DFT results

ScIn2GaAl3N7 (Cm)
functional: MS0
remark: doubtful: it includes the strain energy of another functional's geometry
formation energy: -0.90 eV atom⁻¹

Na2ScSbSe2S2 (P2/m)
functional: DFT-r2SCAN
formation energy: -1.33 eV atom⁻¹

CoPt3Cu2 (Pmm2)
functional: DFT-r2SCAN
formation energy: -0.04 eV atom⁻¹

CoNi4 (I4/m)
functional: MACE-MPA-0 (machine-learned potential)
formation energy: 0.00 eV atom⁻¹

Ba4SbBiO (I4mm)
functional: MACE-MPA-0 (machine-learned potential)
formation energy: -1.51 eV atom⁻¹

SnCd3Se4 (I-42m)
functional: WC
remark: doubtful: it includes the strain energy of another functional's geometry
formation energy: -0.43 eV atom⁻¹

MoCo3SiGe3 (P1)
functional: WC
remark: doubtful: it includes the strain energy of another functional's geometry
formation energy: -0.19 eV atom⁻¹

Rh2ZnIn2 (P4/mbm)
functional: vdW-DF3-opt1
remark: doubtful: it includes the strain energy of another functional's geometry
formation energy: -0.37 eV atom⁻¹

In2TeSe (P63mc), sheet, 1 layer
functional: r2SCAN+D3(BJ)
formation energy: -0.48 eV atom⁻¹

Bi2Sb4Se4Te5 (Cm), two-dimensional structure, 1 layer
functional: PET-OMAD-S+D3(BJ) (machine-learned potential)
formation energy: -0.08 eV atom⁻¹

ZrNbO4 (I41md)
functional: DFT (LDA)
remark: doubtful: it includes the strain energy of another functional's geometry
formation energy: -3.33 eV atom⁻¹

MgYPd (P-62m)
functional: GAM
remark: doubtful: it includes the strain energy of another functional's geometry
formation energy: -0.48 eV atom⁻¹

Ta5Nb5C2N3 (P3m1)
functional: rev-vdW-DF2
remark: doubtful: it includes the strain energy of another functional's geometry
formation energy: -0.81 eV atom⁻¹

Mg6Si3Ge (Amm2)
functional: PET-OMAD-S (machine-learned potential)
formation energy: -0.09 eV atom⁻¹

MgHf5N6 (C2/m)
functional: vdW-DF2
remark: doubtful: it includes the strain energy of another functional's geometry
formation energy: -1.78 eV atom⁻¹

ordered W0.5Mo0.5S0.5Se1.5 (P21/m), two-dimensional structure, 1 layer
functional: rVV10
formation energy: -0.54 eV atom⁻¹

PbBPO5 (P3221)
functional: DFT-r2SCAN
formation energy: -2.33 eV atom⁻¹

BaNiRuGe2 (I-4m2)
functional: SevenNet-l3i5 (machine-learned potential)
remark: doubtful: it relaxed to a cell whose proportions differ from the given one's by over 8%
formation energy: -0.51 eV atom⁻¹

Nb2Rh2AsP (P21/m)
functional: DFT-HSE06
formation energy: -0.98 eV atom⁻¹

iodide of Millon's base (Hg2NI)
functional: PET-OMat-S (machine-learned potential)
formation energy: 0.23 eV atom⁻¹

Sr8Ag (I4/mmm)
functional: DFT-r2SCAN
formation energy: 0.04 eV atom⁻¹

Ta3Se12I (P4/mnc)
functional: DFT (LDA)
remark: doubtful: it includes the strain energy of another functional's geometry
formation energy: -0.56 eV atom⁻¹

Hf4Nb2Al3C3 (C2/c)
functional: DFT-r2SCAN
formation energy: -0.76 eV atom⁻¹

Zr2SSeTe2 (Pm), sheet, 1 layer
functional: DFT (LDA)
remark: doubtful: it includes the strain energy of another functional's geometry
formation energy: -1.17 eV atom⁻¹

Au4Sn3Sb (Pmm2)
functional: DFT-r2SCAN
formation energy: -0.05 eV atom⁻¹

Nb2CoSi2 (C2/m)
functional: DFT-r2SCAN
formation energy: -0.67 eV atom⁻¹

Fe5Ni6Ge (Immm)
functional: SevenNet-l3i5 (machine-learned potential)
formation energy: -0.13 eV atom⁻¹

NiBi2O6 (P42/mnm)
functional: SOGGA
remark: doubtful: it includes the strain energy of another functional's geometry
formation energy: -0.87 eV atom⁻¹

Mg4IrRh3 (R-3m)
functional: DFT-r2SCAN
formation energy: -0.42 eV atom⁻¹

TiVAl2 (I4/mmm)
functional: r2SCAN+D3(BJ)-ATM
formation energy: -0.37 eV atom⁻¹

Ag2Cu4Al (R3m)
functional: PET-OMat-S (machine-learned potential)
formation energy: 0.06 eV atom⁻¹

Nb2Pt2Ag5Pd3 (Cm)
functional: rev-vdW-DF2
remark: doubtful: it includes the strain energy of another functional's geometry
formation energy: -0.13 eV atom⁻¹